DFT results

DFT-PBEsol gives CsRbK$_2$I$_4$ (P2/m) (at 1 GPa) a calculated bandgap energy of 3.95 eV.